Simulation summary

monoclinic Fe$_{2}$Ni$_{3}$ (space group C2/m), (100) face, 3.6 Å film; DFT-PBEsol; net magnetic moment μ: 1.58 μB/atom
perovskite CrO$_{3}$Y, (001) face, 7.8 Å film; DFT-PBEsol (remark: not the ground state); net magnetic moment μ: 0.60 μB/atom
IrNi2Au (space group Pmmm), (110) surface, 4.3 Å film; DFT-PBE (remark: doubtful); net magnetic moment μ: 0.54 μB/atom
fcc Co; DFT-PBEsol; net magnetic moment μ: 1.63 μB/atom; vs measured: saturation moment per atom 1.7 μB (close-packed cubic)
orthorhombic B$_{4}$Fe$_{7}$Ni (space group Amm2); DFT (LDA); net magnetic moment μ: 0.97 μB/atom
L10 CoPt (space group P4/mmm), (110) face, 9.5 Å film; DFT-r2SCAN; net magnetic moment μ: 1.26 μB/atom
orthorhombic B$_{2}$CoFe$_{3}$ (space group Fmm2); DFT (LDA); net magnetic moment μ: 0.86 μB/atom
CsCl-type AgGd; DFT-PBEsol; net magnetic moment μ: 3.59 μB/atom
monoclinic Al$_{3}$BiSb$_{2}$V$_{3}$ (space group C2); DFT-PBE; net magnetic moment μ: 0.17 μB/atom
bcc Fe (space group Im-3m), (110) surface, 10.0 Å film; DFT-PBE (remark: doubtful); net magnetic moment μ: 2.47 μB/atom
hexagonal CoCu (space group P$\bar{6}$m2), (11$\bar{2}$0) face, 6.1 Å film; DFT-PBE; net magnetic moment μ: 0.85 μB/atom
monoclinic Se$_{4}$TaTe$_{4}$V (space group P2); TPSS; net magnetic moment μ: 0.07 μB/atom